Within DFT (r2SCAN), ScMg2Ag8 in C2/m is found to have a minimum magnesium–silver bond distance d_min of 2.86 Å and a minimum scandium–silver bond distance d_min of 2.91 Å.

V2GaC in R3m was studied in DFT (r2SCAN), where its minimum vanadium–carbon bond distance d_min equals 2.01 Å and its minimum vanadium–gallium bond distance d_min equals 2.69 Å.